Calculated properties

| Crystal | System | Functional | Remark | Result |
|---|---|---|---|---|
| amorphous mixed oxide of indium, gallium and zinc in the atomic proportions 4:1:1 | O atom (of a hydroxyl; neighbours Ga at 1.96 Å (which has 4 O), In at 2.28 Å (5 O), In at 2.35 Å (5 O); H at 0.972 Å; 0.97 Å from the defect) at interstitial H (charge +1; as a hydroxyl; nearest metals Ga at 2.4 Å, In at 2.7 Å, In at 2.7 Å, Ga at 2.9 Å and Ga at 3.1 Å), 1 eV broadening applied, energy calibrant: measured ZnO peak | r²SCAN with a full core hole | such values missed their lab check; a learned potential made the glass | O K-edge XANES onset energy at σ = 0.25 Mb 534.05 eV; center of mass of the O K-edge XAS spectrum between 528 and 548 eV 539.25 eV; X-ray absorption peak energy Ep (O K edge, 1st of 2 peaks) 535.9 eV; position of the 2nd of 2 oxygen K-edge absorption peaks 539.4 eV |
| low-density amorphous structure of InGaZnO4 at 4.75 grams per cubic centimetre | O atom (of a hydroxyl; neighbours In at 2.23 Å (which has 5 O), In at 2.26 Å (5 O), Zn at 2.37 Å (4 O); H at 0.966 Å; 0.97 Å from the defect) at interstitial H (charge +1; as a hydroxyl; nearest metals In at 2.7 Å, In at 2.8 Å, Zn at 2.9 Å, In at 3.2 Å and In at 3.6 Å), 1 eV broadening applied, energy calibrant: measured ZnO peak | r²SCAN with half a core hole | such values missed their lab check; a learned potential made the glass; includes a lasting rearrangement of the glass | O K-edge XANES onset energy at σ = 0.25 Mb 533.22 eV; center of mass of the O K-edge XAS spectrum between 528 and 548 eV 539.51 eV; X-ray absorption peak energy Ep (O K edge, 1st of 2 peaks) 535.5 eV; position of the 2nd of 2 oxygen K-edge absorption peaks 539.2 eV |
| amorphous mixed oxide of indium, gallium and zinc in the atomic proportions 5:1:3 | O atom (neighbours Zn at 2.00 Å (which has 4 O), In at 2.17 Å (6 O), In at 2.17 Å (5 O), In at 2.20 Å (5 O); 2.75 Å from the defect) at an O vacancy (charge +2; the missing O was bonded to 3 In and 1 Zn; nearest metals In at 2.3 Å, In at 2.3 Å, Zn at 2.6 Å, In at 2.6 Å and In at 3.7 Å), 1 eV broadening applied, energy calibrant: measured ZnO peak | r²SCAN with half a core hole | such values missed their lab check; a learned potential made the glass | O K-edge XANES onset energy at σ = 0.25 Mb 530.84 eV; center of mass of the O K-edge XAS spectrum between 528 and 548 eV 538.62 eV; X-ray absorption peak energy Ep (O K edge, 1st of 3 peaks) 532.7 eV; position of the 2nd of 3 oxygen K-edge absorption peaks 537.2 eV; energy position of peak 3 of 3 in the O K-edge absorption spectrum 541.7 eV |
| a-InZnO (In:Zn = 1:1) | O atom (neighbours Zn at 1.91 Å (which has 4 O), Zn at 1.95 Å (4 O), In at 2.09 Å (6 O)), pristine structure from quench run 2, 1 eV line broadening, absolute energy scale set by the measured peak of ZnO | r²SCAN with half a core hole | such values missed their lab check; a learned potential made the glass | O K-edge XANES onset energy at σ = 0.25 Mb 531.15 eV; center of mass of the O K-edge XAS spectrum between 528 and 548 eV 538.55 eV; X-ray absorption peak energy Ep (O K edge, 1st of 4 peaks) 533.9 eV; position of the 2nd of 4 oxygen K-edge absorption peaks 537.1 eV; energy position of peak 3 of 4 in the O K-edge absorption spectrum 540.9 eV; position of the 4th of 4 absorption peaks at the O K edge 546.5 eV |
| amorphous mixed oxide of indium, gallium and zinc in the atomic proportions 1:1:4 | O atom (neighbours Ga at 1.83 Å (which has 4 O), Zn at 1.98 Å (4 O), In at 2.14 Å (5 O)), pristine structure from quench run 3, 1 eV line broadening, absolute energy scale set by the measured peak of ZnO | r²SCAN with a full core hole | such values missed their lab check; a learned potential made the glass | O K-edge XANES onset energy at σ = 0.25 Mb 531.95 eV; center of mass of the O K-edge XAS spectrum between 528 and 548 eV 538.43 eV; X-ray absorption peak energy Ep (O K edge, 1st of 5 peaks) 533.5 eV; position of the 2nd of 5 oxygen K-edge absorption peaks 535.3 eV; energy position of peak 3 of 5 in the O K-edge absorption spectrum 537.7 eV; position of the 4th of 5 absorption peaks at the O K edge 540.6 eV |
| amorphous mixed oxide of indium, gallium and zinc in the atomic proportions 1:3:2 | O atom (neighbours Ga at 1.81 Å (which has 4 O), In at 2.11 Å (5 O), In at 2.24 Å (6 O)), pristine structure from quench run 4, 1 eV line broadening, absolute energy scale set by the measured peak of ZnO | r²SCAN with half a core hole | such values missed their lab check; a learned potential made the glass | O K-edge XANES onset energy at σ = 0.25 Mb 531.25 eV; center of mass of the O K-edge XAS spectrum between 528 and 548 eV 538.45 eV; X-ray absorption peak energy Ep (O K edge, 1st of 3 peaks) 533.8 eV; position of the 2nd of 3 oxygen K-edge absorption peaks 539.1 eV; energy position of peak 3 of 3 in the O K-edge absorption spectrum 543.2 eV |
| amorphous mixed oxide of indium, gallium and zinc in the atomic proportions 1:3:6 | O atom (of a hydroxyl; neighbours Zn at 2.00 Å (which has 4 O), Zn at 2.12 Å (5 O), Zn at 2.19 Å (5 O); H at 0.990 Å; 0.99 Å from the defect) at interstitial H (charge +1; as a hydroxyl; nearest metals Zn at 2.4 Å, Zn at 2.5 Å, Zn at 2.6 Å, Zn at 2.8 Å and Zn at 2.9 Å), 1 eV broadening applied, energy calibrant: measured ZnO peak | LAK with a full core hole on r²SCAN geometries | such values missed their lab check; a learned potential made the glass; includes a lasting rearrangement of the glass | O K-edge XANES onset energy at σ = 0.25 Mb 533.52 eV; center of mass of the O K-edge XAS spectrum between 528 and 548 eV 539.24 eV; X-ray absorption peak energy Ep (O K edge, 1st of 2 peaks) 535.3 eV; position of the 2nd of 2 oxygen K-edge absorption peaks 537.6 eV |
| amorphous mixed oxide of indium, gallium and zinc in the atomic proportions 5:1:6 | O atom (neighbours Ga at 1.84 Å (which has 4 O), In at 2.21 Å (6 O), In at 2.36 Å (5 O)), pristine structure from quench run 3, 1 eV line broadening, absolute energy scale set by the measured peak of ZnO | r²SCAN with half a core hole | such values missed their lab check; a learned potential made the glass | O K-edge XANES onset energy at σ = 0.25 Mb 531.40 eV; center of mass of the O K-edge XAS spectrum between 528 and 548 eV 538.19 eV; X-ray absorption peak energy Ep (O K edge, 1st of 3 peaks) 533.2 eV; position of the 2nd of 3 oxygen K-edge absorption peaks 536.8 eV; energy position of peak 3 of 3 in the O K-edge absorption spectrum 540.0 eV |
| Ga2O3 (amorphous) | O atom (neighbours Ga at 1.91 Å (which has 4 O), Ga at 1.91 Å (4 O), Ga at 1.99 Å (5 O), Ga at 2.23 Å (5 O)), pristine structure from quench run 3, 1 eV line broadening, absolute energy scale set by the measured peak of ZnO | r²SCAN with half a core hole | such values missed their lab check; a learned potential made the glass | O K-edge XANES onset energy at σ = 0.25 Mb 533.21 eV; center of mass of the O K-edge XAS spectrum between 528 and 548 eV 539.37 eV; X-ray absorption peak energy Ep (O K edge, 1st of 3 peaks) 534.9 eV; position of the 2nd of 3 oxygen K-edge absorption peaks 538.1 eV; energy position of peak 3 of 3 in the O K-edge absorption spectrum 543.5 eV |
| amorphous mixed oxide of indium, gallium and zinc in the atomic proportions 1:2:1 | O atom (neighbours Ga at 1.83 Å (which has 4 O), Ga at 1.85 Å (4 O), In at 2.32 Å (6 O)), pristine structure from quench run 4, 1 eV line broadening, absolute energy scale set by the measured peak of ZnO | r²SCAN with a full core hole | such values missed their lab check; a learned potential made the glass | O K-edge XANES onset energy at σ = 0.25 Mb 532.36 eV; center of mass of the O K-edge XAS spectrum between 528 and 548 eV 538.36 eV; X-ray absorption peak energy Ep (O K edge, 1st of 3 peaks) 533.9 eV; position of the 2nd of 3 oxygen K-edge absorption peaks 536.0 eV; energy position of peak 3 of 3 in the O K-edge absorption spectrum 541.0 eV |
| amorphous In-Ga oxide (In:Ga = 3:1) | O atom (neighbours Ga at 1.88 Å (which has 4 O), In at 2.06 Å (6 O), In at 2.10 Å (5 O)), defect-free, quenched sample 4, 1 eV broadening, energy scale calibrated to ZnO's measured peak | LAK with a full core hole on r²SCAN geometries | such values missed their lab check; a learned potential made the glass | O K-edge XANES onset energy at σ = 0.25 Mb 531.92 eV; center of mass of the O K-edge XAS spectrum between 528 and 548 eV 538.49 eV; X-ray absorption peak energy Ep (O K edge, 1st of 2 peaks) 533.8 eV; position of the 2nd of 2 oxygen K-edge absorption peaks 537.1 eV |
| a-InGaO (In:Ga = 1:1) | mean spectrum of 8 random O atoms, pristine structure from quench run 2, 1 eV line broadening, absolute energy scale set by the measured peak of ZnO | r²SCAN with a full core hole | such values missed their lab check; a learned potential made the glass | O K-edge XANES onset energy at σ = 0.25 Mb 531.99 eV; center of mass of the O K-edge XAS spectrum between 528 and 548 eV 538.49 eV; X-ray absorption peak energy Ep (O K edge, 1st of 2 peaks) 534.7 eV; position of the 2nd of 2 oxygen K-edge absorption peaks 537.9 eV |
| amorphous mixed oxide of indium, gallium and zinc in the atomic proportions 3:1:1 | O atom (neighbours Ga at 1.84 Å (which has 5 O), In at 2.08 Å (6 O), In at 2.14 Å (6 O)), pristine structure from quench run 1, 1 eV line broadening, absolute energy scale set by the measured peak of ZnO | r²SCAN with a full core hole | such values missed their lab check; a learned potential made the glass | O K-edge XANES onset energy at σ = 0.25 Mb 531.98 eV; center of mass of the O K-edge XAS spectrum between 528 and 548 eV 538.42 eV; X-ray absorption peak energy Ep (O K edge, 1st of 2 peaks) 534.5 eV; position of the 2nd of 2 oxygen K-edge absorption peaks 537.5 eV |
| amorphous In-Ga-Zn oxide (In:Ga:Zn = 2:2:1) | O atom (of a hydroxyl; neighbours In at 2.22 Å (which has 5 O), In at 2.28 Å (6 O), In at 2.42 Å (5 O); H at 0.973 Å; 0.97 Å from the defect) at interstitial H (charge +1; as a hydroxyl; nearest metals In at 2.6 Å, In at 2.8 Å, In at 2.9 Å, In at 3.0 Å and Ga at 3.1 Å), 1 eV broadening, energy scale calibrated to ZnO's measured peak | r²SCAN with a full core hole | such values missed their lab check; a learned potential made the glass | O K-edge XANES onset energy at σ = 0.25 Mb 533.09 eV; center of mass of the O K-edge XAS spectrum between 528 and 548 eV 539.08 eV; X-ray absorption peak energy Ep (O K edge, 1st of 3 peaks) 535.8 eV; position of the 2nd of 3 oxygen K-edge absorption peaks 538.7 eV; energy position of peak 3 of 3 in the O K-edge absorption spectrum 544.9 eV |
| amorphous mixed oxide of indium, gallium and zinc in the atomic proportions 2:1:1 | O atom (neighbours In at 2.08 Å (which has 5 O), In at 2.13 Å (6 O), In at 2.16 Å (5 O); 2.86 Å from the defect) at an O vacancy (charge 0; the missing O was bonded to 2 In and 2 Zn; nearest metals Zn at 1.6 Å, Zn at 1.9 Å, In at 2.1 Å, In at 2.5 Å and Ga at 3.4 Å), 1 eV broadening applied, energy calibrant: measured ZnO peak | r²SCAN with a full core hole | such values missed their lab check; a learned potential made the glass | O K-edge XANES onset energy at σ = 0.25 Mb 531.20 eV; center of mass of the O K-edge XAS spectrum between 528 and 548 eV 538.42 eV; X-ray absorption peak energy Ep (O K edge, 1st of 3 peaks) 533.1 eV; position of the 2nd of 3 oxygen K-edge absorption peaks 536.4 eV; energy position of peak 3 of 3 in the O K-edge absorption spectrum 540.3 eV |
| amorphous mixed oxide of indium, gallium and zinc in the atomic proportions 1:1:2 | O atom (neighbours Ga at 1.87 Å (which has 4 O), Zn at 1.99 Å (3 O), Zn at 2.14 Å (4 O), In at 2.17 Å (6 O)), pristine structure from quench run 2, 1 eV line broadening, absolute energy scale set by the measured peak of ZnO | r²SCAN with half a core hole | such values missed their lab check; a learned potential made the glass | O K-edge XANES onset energy at σ = 0.25 Mb 532.44 eV; center of mass of the O K-edge XAS spectrum between 528 and 548 eV 538.65 eV; X-ray absorption peak energy Ep (O K edge, 1st of 2 peaks) 534.4 eV; position of the 2nd of 2 oxygen K-edge absorption peaks 537.7 eV |
| amorphous mixed oxide of indium, gallium and zinc in the atomic proportions 4:2:3 | O atom (neighbours Zn at 2.02 Å (which has 4 O), Zn at 2.05 Å (4 O), Zn at 2.11 Å (4 O), In at 2.13 Å (5 O); 2.62 Å from the defect) at an O vacancy (charge 0; the missing O was bonded to 2 In, 1 Ga and 1 Zn; nearest metals In at 1.7 Å, Zn at 1.9 Å, In at 2.5 Å, Ga at 2.6 Å and Zn at 3.5 Å), 1 eV broadening applied, energy calibrant: measured ZnO peak | r²SCAN with half a core hole | such values missed their lab check; a learned potential made the glass; it may ionize in a larger cell | O K-edge XANES onset energy at σ = 0.25 Mb 530.79 eV; center of mass of the O K-edge XAS spectrum between 528 and 548 eV 538.36 eV; X-ray absorption peak energy Ep (O K edge, 1st of 2 peaks) 534.6 eV; position of the 2nd of 2 oxygen K-edge absorption peaks 538.4 eV |
| amorphous mixed oxide of indium, gallium and zinc in the atomic proportions 2:1:2 | O atom (neighbours Ga at 1.81 Å (which has 4 O), In at 2.01 Å (4 O), Zn at 2.02 Å (4 O); 1.88 Å from the defect) at an O vacancy (charge +2; the missing O was bonded to 2 In, 1 Ga and 1 Zn; nearest metals Ga at 2.1 Å, Zn at 2.4 Å, In at 2.4 Å, In at 2.6 Å and Ga at 3.2 Å), 1 eV broadening applied, energy calibrant: measured ZnO peak | r²SCAN with a full core hole | such values missed their lab check; a learned potential made the glass | O K-edge XANES onset energy at σ = 0.25 Mb 531.56 eV; center of mass of the O K-edge XAS spectrum between 528 and 548 eV 538.71 eV; X-ray absorption peak energy Ep (O K edge, 1st of 4 peaks) 534.4 eV; position of the 2nd of 4 oxygen K-edge absorption peaks 537.5 eV; energy position of peak 3 of 4 in the O K-edge absorption spectrum 539.3 eV; position of the 4th of 4 absorption peaks at the O K edge 544.8 eV |
| a-InZnO (In:Zn = 1:3) | O atom (of a hydroxyl; neighbours Zn at 1.94 Å (which has 4 O), Zn at 1.97 Å (4 O), Zn at 2.09 Å (4 O); H at 1.015 Å; 1.02 Å from the defect) at interstitial H (charge +1; as a hydroxyl; nearest metals Zn at 2.4 Å, Zn at 2.5 Å, Zn at 2.5 Å, Zn at 2.5 Å and In at 2.6 Å), 1 eV broadening applied, energy calibrant: measured ZnO peak | r²SCAN with half a core hole | such values missed their lab check; a learned potential made the glass | O K-edge XANES onset energy at σ = 0.25 Mb 533.62 eV; center of mass of the O K-edge XAS spectrum between 528 and 548 eV 540.67 eV; X-ray absorption peak energy Ep (O K edge, 1st of 3 peaks) 538.7 eV; position of the 2nd of 3 oxygen K-edge absorption peaks 542.1 eV; energy position of peak 3 of 3 in the O K-edge absorption spectrum 545.8 eV |
| amorphous mixed oxide of indium, gallium and zinc in the atomic proportions 3:1:2 | O atom (neighbours In at 2.13 Å (which has 6 O), In at 2.15 Å (6 O), In at 2.18 Å (5 O)), pristine structure from quench run 2, 1 eV line broadening, absolute energy scale set by the measured peak of ZnO | r²SCAN with half a core hole | such values missed their lab check; a learned potential made the glass | O K-edge XANES onset energy at σ = 0.25 Mb 530.53 eV; center of mass of the O K-edge XAS spectrum between 528 and 548 eV 537.87 eV; X-ray absorption peak energy Ep (O K edge, 1st of 3 peaks) 533.0 eV; position of the 2nd of 3 oxygen K-edge absorption peaks 536.0 eV; energy position of peak 3 of 3 in the O K-edge absorption spectrum 538.9 eV |